Relaxed structures from a DFT study of C on Al's site next to Si on Al's site in Al2O3 (R-3c)

They can include metastable forms, forms that only their symmetry keeps from distorting, and reference structures, such as a clean host or a free molecule. Many lattices were held, and may come from another functional. Learned potentials proposed many of the starting structures, and made any amorphous part.

A supercell with the defect (30 Al, 1 C, 48 O and 1 Si atoms, charge -1, net moment 1 μB), relaxed in r2SCAN:
80
Lattice="4.7596 8.2438 0 9.5191 0 0 4.7596 -2.7479 -8.6642" pbc="T T T"
Al 9.519 0.023 -8.422
Al 11.876 4.105 -8.427
Al 16.658 4.092 -8.428
C 14.148 -0.283 -7.743
O 10.444 -1.355 -7.571
O 7.818 -0.134 -7.585
O 10.279 1.468 -7.572
O 15.118 1.76 -7.571
O 8.102 2.748 -7.585
O 12.809 2.749 -7.57
O 10.249 3.997 -7.569
O 14.982 4.13 -7.609
O 12.56 5.638 -7.578
O 17.358 5.56 -7.555
O 5.465 -1.399 -7.48
O 12.723 -0.263 -7.471
Al 7.119 1.405 -6.735
Al 11.921 1.386 -6.68
Al 9.464 5.396 -6.65
Al 14.248 5.522 -6.729
Al 14.303 2.766 -6.252
Al 7.138 -1.354 -6.203
Al 11.884 -1.443 -6.184
Al 9.525 2.712 -6.24
O 11.189 0.084 -5.459
O 4.006 -1.533 -5.354
O 8.804 -1.477 -5.434
O 6.387 0.118 -5.427
O 8.584 1.354 -5.442
O 13.363 1.369 -5.421
O 6.405 2.65 -5.404
O 11.175 2.619 -5.415
O 8.793 4.197 -5.399
O 13.527 4.245 -5.432
O 10.978 5.505 -5.447
O 15.72 5.461 -5.394
Al 4.752 -0.006 -4.565
Al 9.545 0.017 -4.58
Al 11.869 4.131 -4.572
Al 7.141 4.079 -4.541
Al 7.163 1.41 -4.051
Al 14.28 5.484 -4.088
Al 11.862 1.382 -4.039
Al 9.527 5.455 -4.016
O 8.044 -0.034 -3.296
O 10.282 1.119 -3.303
O 7.731 2.893 -3.266
O 12.656 2.857 -3.263
O 10.546 4.217 -3.284
O 12.672 5.415 -3.255
O 15.016 6.926 -3.253
O 3.305 -0.004 -3.236
O 5.478 1.254 -3.241
O 5.626 4.138 -3.227
O 7.85 5.396 -3.25
O 10.246 6.991 -3.244
Al 4.762 2.749 -2.41
Al 7.129 6.861 -2.406
Al 11.91 6.867 -2.416
Al 9.532 0.022 -2.037
Al 7.146 4.088 -2.005
Al 11.872 4.137 -2.02
Al 4.762 -0.013 -1.945
O 8.661 1.41 -1.199
O 1.629 -0.094 -1.058
O 6.401 -0.127 -1.095
O 4.062 1.478 -1.075
O 11.091 2.697 -1.136
O 4.016 4 -1.075
O 8.765 4.146 -1.12
O 6.413 5.6 -1.083
O 11.183 5.623 -1.094
O 8.584 6.888 -1.066
O 13.369 6.892 -1.093
O 6.24 2.751 -1.034
Si 9.51 2.755 -0.834
Al 2.45 1.349 -0.25
Al 4.757 5.504 -0.259
Al 7.084 1.306 -0.224
Al 9.545 5.551 -0.18

A supercell with the defect (30 Al, 1 C, 48 O and 1 Si atoms, charge -1, net moment 1 μB), relaxed in HSE06:
80
Lattice="4.7596 8.2438 0 9.5191 0 0 4.7596 -2.7479 -8.6642" pbc="T T T"
Al 9.522 0.024 -8.421
Al 11.876 4.104 -8.426
Al 16.658 4.09 -8.427
C 14.139 -0.296 -7.741
O 10.447 -1.354 -7.573
O 7.817 -0.136 -7.586
O 10.28 1.468 -7.571
O 15.117 1.762 -7.572
O 8.103 2.748 -7.586
O 12.808 2.749 -7.57
O 10.249 3.996 -7.569
O 14.981 4.132 -7.61
O 12.558 5.64 -7.579
O 17.356 5.558 -7.556
O 5.45 -1.394 -7.473
O 12.737 -0.27 -7.465
Al 7.117 1.405 -6.738
Al 11.921 1.389 -6.677
Al 14.249 5.523 -6.732
Al 9.464 5.394 -6.65
Al 14.304 2.766 -6.253
Al 7.139 -1.352 -6.2
Al 11.886 -1.445 -6.181
Al 9.525 2.711 -6.24
O 11.192 0.083 -5.462
O 8.806 -1.477 -5.436
O 6.386 0.118 -5.427
O 8.584 1.354 -5.443
O 13.363 1.37 -5.42
O 6.405 2.65 -5.406
O 11.175 2.619 -5.414
O 8.794 4.197 -5.399
O 13.527 4.246 -5.434
O 10.978 5.507 -5.449
O 15.72 5.46 -5.395
O 4.004 -1.535 -5.349
Al 4.752 -0.006 -4.566
Al 9.547 0.017 -4.583
Al 11.869 4.134 -4.575
Al 7.142 4.078 -4.543
Al 7.163 1.41 -4.051
Al 14.281 5.484 -4.087
Al 11.863 1.382 -4.036
Al 9.527 5.457 -4.013
O 8.044 -0.033 -3.297
O 10.284 1.114 -3.307
O 7.727 2.894 -3.27
O 12.656 2.857 -3.262
O 10.551 4.22 -3.287
O 12.673 5.416 -3.255
O 15.017 6.926 -3.254
O 3.306 -0.004 -3.235
O 5.478 1.254 -3.241
O 5.626 4.137 -3.227
O 7.851 5.395 -3.249
O 10.247 6.992 -3.244
Al 4.762 2.749 -2.412
Al 7.129 6.86 -2.407
Al 11.911 6.867 -2.417
Al 9.533 0.023 -2.038
Al 7.146 4.087 -2.006
Al 11.872 4.138 -2.021
Al 4.763 -0.014 -1.945
O 8.661 1.414 -1.202
O 1.629 -0.092 -1.057
O 6.402 -0.128 -1.096
O 4.065 1.479 -1.075
O 11.088 2.697 -1.134
O 4.017 3.999 -1.074
O 8.767 4.144 -1.12
O 6.413 5.6 -1.083
O 11.184 5.623 -1.094
O 8.584 6.887 -1.067
O 13.369 6.892 -1.094
O 6.242 2.751 -1.033
Si 9.51 2.755 -0.827
Al 2.453 1.349 -0.254
Al 4.757 5.505 -0.262
Al 7.084 1.303 -0.227
Al 9.545 5.551 -0.18

A supercell with the defect (30 Al, 1 C, 48 O and 1 Si atoms, charge -1, net moment 1 μB), relaxed in PBEsol:
80
Lattice="4.7596 8.2438 0 9.5191 0 0 4.7596 -2.7479 -8.6642" pbc="T T T"
Al 9.516 0.022 -8.418
Al 11.876 4.103 -8.424
Al 16.659 4.091 -8.426
C 14.152 -0.272 -7.741
O 10.448 -1.353 -7.568
O 7.819 -0.136 -7.582
O 10.279 1.47 -7.572
O 15.116 1.75 -7.578
O 8.103 2.746 -7.584
O 12.811 2.748 -7.571
O 10.248 3.997 -7.568
O 14.981 4.125 -7.608
O 12.557 5.637 -7.574
O 17.358 5.564 -7.555
O 5.469 -1.388 -7.484
O 12.735 -0.26 -7.47
Al 7.12 1.401 -6.735
Al 11.923 1.384 -6.684
Al 9.466 5.399 -6.652
Al 14.248 5.522 -6.732
Al 14.301 2.766 -6.25
Al 7.139 -1.353 -6.196
Al 11.885 -1.444 -6.181
Al 9.526 2.712 -6.237
O 11.192 0.086 -5.457
O 4.008 -1.534 -5.355
O 8.807 -1.479 -5.432
O 6.389 0.12 -5.424
O 8.583 1.353 -5.441
O 13.363 1.371 -5.419
O 6.406 2.646 -5.405
O 11.176 2.618 -5.415
O 8.793 4.197 -5.397
O 13.525 4.246 -5.434
O 10.975 5.505 -5.444
O 15.717 5.457 -5.397
Al 4.752 -0.006 -4.568
Al 9.546 0.018 -4.58
Al 11.868 4.13 -4.572
Al 7.142 4.079 -4.542
Al 14.278 5.484 -4.089
Al 7.166 1.41 -4.047
Al 11.86 1.384 -4.036
Al 9.527 5.451 -4.012
O 8.043 -0.038 -3.299
O 10.275 1.13 -3.298
O 7.743 2.894 -3.263
O 12.659 2.859 -3.266
O 10.54 4.203 -3.279
O 7.845 5.399 -3.255
O 12.668 5.413 -3.255
O 15.014 6.93 -3.255
O 3.305 -0.002 -3.236
O 5.479 1.252 -3.239
O 5.628 4.137 -3.228
O 10.243 6.991 -3.244
Al 4.763 2.747 -2.41
Al 7.128 6.864 -2.408
Al 11.907 6.866 -2.417
Al 9.53 0.022 -2.033
Al 7.143 4.09 -2.004
Al 11.874 4.136 -2.017
Al 4.761 -0.012 -1.942
O 8.651 1.409 -1.207
O 1.626 -0.097 -1.055
O 6.401 -0.131 -1.093
O 4.063 1.479 -1.07
O 11.099 2.692 -1.143
O 4.014 3.998 -1.075
O 8.764 4.158 -1.13
O 6.414 5.599 -1.084
O 11.183 5.621 -1.094
O 8.581 6.89 -1.066
O 13.368 6.893 -1.092
O 6.239 2.754 -1.032
Si 9.509 2.758 -0.839
Al 4.757 5.503 -0.261
Al 2.443 1.348 -0.246
Al 7.085 1.308 -0.225
Al 9.543 5.552 -0.186

A supercell with the defect (30 Al, 1 C, 48 O and 1 Si atoms, charge -1, net moment 1 μB), relaxed in RPBE:
80
Lattice="4.7596 8.2438 0 9.5191 0 0 4.7596 -2.7479 -8.6642" pbc="T T T"
Al 9.515 0.022 -8.417
Al 11.877 4.102 -8.424
Al 16.659 4.091 -8.426
C 14.156 -0.267 -7.744
O 10.442 -1.353 -7.567
O 7.82 -0.132 -7.582
O 10.281 1.466 -7.572
O 15.117 1.744 -7.58
O 8.099 2.747 -7.584
O 12.808 2.745 -7.572
O 10.25 4 -7.568
O 14.984 4.126 -7.607
O 12.56 5.633 -7.573
O 17.36 5.561 -7.556
O 5.474 -1.395 -7.494
O 12.726 -0.252 -7.476
Al 7.121 1.4 -6.733
Al 11.923 1.383 -6.684
Al 9.466 5.4 -6.652
Al 14.247 5.521 -6.731
Al 14.301 2.764 -6.25
Al 7.14 -1.353 -6.195
Al 11.884 -1.444 -6.18
Al 9.526 2.712 -6.238
O 11.189 0.083 -5.454
O 4.006 -1.53 -5.356
O 8.806 -1.474 -5.431
O 6.386 0.116 -5.425
O 8.587 1.354 -5.441
O 13.367 1.371 -5.419
O 6.404 2.65 -5.403
O 11.174 2.621 -5.415
O 8.793 4.194 -5.397
O 13.523 4.242 -5.433
O 10.979 5.505 -5.442
O 15.722 5.456 -5.396
Al 4.751 -0.006 -4.568
Al 9.546 0.021 -4.577
Al 11.867 4.128 -4.57
Al 7.145 4.078 -4.541
Al 14.279 5.484 -4.089
Al 7.167 1.412 -4.045
Al 11.858 1.385 -4.034
Al 9.528 5.449 -4.01
O 8.038 -0.037 -3.298
O 10.27 1.144 -3.295
O 7.758 2.891 -3.262
O 12.661 2.855 -3.265
O 10.53 4.192 -3.276
O 7.848 5.403 -3.254
O 12.668 5.415 -3.256
O 15.017 6.929 -3.254
O 3.3 -0.001 -3.234
O 5.482 1.256 -3.238
O 5.627 4.135 -3.228
O 10.244 6.987 -3.243
Al 4.763 2.747 -2.408
Al 7.128 6.864 -2.407
Al 11.907 6.867 -2.416
Al 9.531 0.024 -2.033
Al 7.145 4.088 -2.004
Al 11.871 4.135 -2.018
Al 4.761 -0.011 -1.941
O 8.65 1.41 -1.207
O 1.623 -0.094 -1.055
O 6.399 -0.126 -1.092
O 4.059 1.475 -1.069
O 11.098 2.691 -1.144
O 4.01 4.002 -1.074
O 8.766 4.158 -1.131
O 6.412 5.595 -1.084
O 11.182 5.618 -1.095
O 8.585 6.889 -1.066
O 13.372 6.894 -1.092
O 6.242 2.755 -1.032
Si 9.509 2.757 -0.842
Al 4.757 5.503 -0.262
Al 2.44 1.347 -0.243
Al 7.085 1.31 -0.223
Al 9.544 5.551 -0.185
